First-principles data

the gas-phase reaction InH2F → InH + HF was studied in r2SCAN-D4//PBE0-D3(BJ) (remark: not checked against measurements), where its one-step enthalpic barrier at 298 K equals 161.5 kJ/mol.
Within PBE0-D3(BJ)//ωB97X-D3(BJ), the gas-phase oxidative addition of N₂H₄ to RhCl(PF₃)₂ to form Rh(NH₂)₂Cl(PF₃)₂ (remark: the same calculation in ωB97M-V missed its lab check on activation energies; spin-contaminated) is found to have an enthalpy of activation at 298 K (singlet pathway, from separated reactants) of 50.8 kJ/mol.
the gas-phase reaction Rh(C5Me5)(chd) + H2 → RhH(chd) + C5Me5H (chd: 1,3-cyclohexadiene) was studied in ωB97M(2)//PBE0-D3(BJ) (remark: not checked against measurements; the saddle lies below the separated products; oxidative addition wasn't searched), where its enthalpy of activation at 298 K (one step, relative to separated reactants) equals 198.3 kJ/mol.
Within ωB97M(2)//PBE0-D3(BJ), the gas-phase reaction Ti(NMe2)(OMe)3 → TiH(OMe)3 + MeN=CH2 (remark: not checked against measurements) is found to have a one-step enthalpic barrier at 298 K of 188.5 kJ/mol.
Within r2SCAN-D4//PBE0-D3(BJ), the gas-phase reaction Se(OiPr)2 → SeH(OiPr) + Me2CO (remark: not checked against measurements) is found to have a one-step enthalpic barrier at 298 K of 201.4 kJ/mol.
the gas-phase reaction HfCl3(OiPr) → HfHCl3 + Me2CO was studied in PBE0-D3(BJ)//ωB97M-V (remark: not checked against measurements; the saddle lies below the separated products), where its one-step enthalpic barrier at 298 K equals 188.7 kJ/mol.
the gas-phase reaction NH3 + SiH(NH2)3 → H2 + Si(NH2)4 (second reactant: a molecular model of a hydride on nitride; surface modeled: silicon nitride) was studied in CCSD(T)//ωB97X-D3(BJ) (remark: not checked against measurements), where its enthalpy of activation at 298 K (singlet pathway, from separated reactants) equals 141.5 kJ/mol.
the gas-phase reaction AlCl3 + H2S → AlCl2(SH) + HCl was studied in r2SCAN-D4//ωB97M-V (remark: not checked against measurements; the saddle lies below the separated products; the barrier from the reactants' complex may be much higher), where its enthalpy of activation at 298 K (one step, relative to separated reactants) equals -5.5 kJ/mol.
the gas-phase reaction Cu(thd)2 + HF → CuF(thd) + Hthd (thd: 2,2,6,6-tetramethyl-3,5-heptanedionato) was studied in ωB97M(2)//ωB97M-V (remark: not checked against measurements; the saddle lies below the separated products; the barrier from the reactants' complex may be much higher), where its enthalpy of activation at 298 K (one step, relative to separated reactants) equals 16.4 kJ/mol.
Within PBE0-D3(BJ), the gas-phase reaction SnMe(NMe2)3 + H2O → Sn(NMe2)3(OH) + CH4 (remark: not checked against measurements; the barrier from the reactants' complex may be much higher) is found to have an enthalpy of activation at 298 K (one step, relative to separated reactants) of 122.4 kJ/mol and a ΔS^‡ of the elementary step at 298 K and 1 bar, vs. separated reactants of -163 J/(mol K).
the gas-phase reaction SiH3OCH(CH3)2 → CH3CHCH2 + SiH3OH was studied in RPBE//PBE0-D3(BJ) (remark: the same calculation in ωB97M-V missed its lab check on main-group barriers), where its enthalpy barrier at 298 K for one step equals 207.8 kJ/mol.
the gas-phase reaction Ir(acac)3 → Ir(acac)2(CH3) + CH3C(O)CHCO (acac: acetylacetonate) was studied in optB88-vdW//PBE0-D3(BJ) (remark: the same calculation in ωB97M-V missed its lab check on main-group barriers; a bond opens before this saddle, over an unknown barrier), where its enthalpy barrier at 298 K for one step equals 341.0 kJ/mol.